[r2SCAN+rVV10] CuAlI4 (I-4): principal component of the electric field gradient at the iodine nucleus = 41.47 10²¹ V/m², iodine quadrupole asymmetry parameter = 0.74, highest ¹²⁷I NQR frequency = 190.6 MHz
[PBEsol] RbZr3C2O2 (R-3m): mass density = 6.22 g/cm³, D(E_F) = 0.12 per eV per atom